{"compound": "Sb2S3", "system": "two-dimensional structure, -0.8% uniaxial strain along the shortest lattice vector", "method": "HSE06@PBE", "electron affinity [eV]": 3.79}
{"compound": "Sn4Se3Te", "system": "two-dimensional structure", "method": "GGA-PBEsol", "electron affinity [eV]": 3.51}